DFT results

compound, system, theory, remark, result
Pca2₁ Hf0.5Zr0.5O2 with 6.25% Ce on the cation sites, "in-plane cell vectors of the polar phase's (111) plane scaled by 0% biaxial strain, own orientation of lowest energy, one special quasi-random Hf15Zr15Ce2O64 cell", r²SCAN+rVV10, -, effective coordination number of Ce 6.7; mean bond length of Ce 2.264 Å; effective coordination number of Hf 6.8; mean bond length of Hf 2.136 Å; effective coordination number of Zr 6.7; mean bond length of Zr 2.148 Å
Ce-substituted ZrO2 with the tetragonal P42/nmc structure and an Ce cation fraction of 6.25%, "in-plane cell vectors of the polar phase's (111) plane scaled by -3% biaxial strain, own orientation of lowest energy, one special quasi-random Zr30Ce2O64 cell", r²SCAN+rVV10, "the tetragonal cell is distorted, and is tetragonal only on average", effective coordination number of Ce 7.3; mean bond length of Ce 2.295 Å; effective coordination number of Zr 6.2; mean bond length of Zr 2.132 Å; effective coordination number of O 3.2; mean bond length of O 2.143 Å
Pca2₁ HfO2 with 6.25% Ce on the cation sites, "in-plane cell vectors of the polar phase's (001) plane scaled by +2% biaxial strain, own orientation of lowest energy, one special quasi-random Hf30Ce2O64 cell", r²SCAN+rVV10, -, effective coordination number of Ce 6.7; mean bond length of Ce 2.273 Å; effective coordination number of Hf 6.6; mean bond length of Hf 2.141 Å; effective coordination number of O 3.3; mean bond length of O 2.147 Å